{"compound": "Ni2GaO4", "space_group": "Fd-3m", "method": "a learned potential, on slabs that it relaxed and DFT didn't", "area-weighted surface energy of the Wulff shape (MLIP-relaxed slabs, no DFT relaxation) [J m-2]": 1.495, "relative area of the predominant {hkl} family on the equilibrium crystal shape (ECS), from MLIP-optimized slabs without DFT reoptimization [%]": 77, "equilibrium morphology flatness from MLFF-optimised slabs without DFT re-optimisation": 1, "elongation of the equilibrium crystal shape from slabs relaxed with a machine-learned potential rather than DFT": 1, "sphericity of the equilibrium crystal shape from slabs relaxed with a machine-learning potential rather than DFT": 0.93}